Calculated properties

Compound; System; Functional; Theoretical minimum direct band gap [eV]; experiment
wurtz-kesterite SnZnLi2Se4; r2SCAN-optimized structure; QSGW with the vertex; 3.30; band gap 1.87 eV (monoclinic)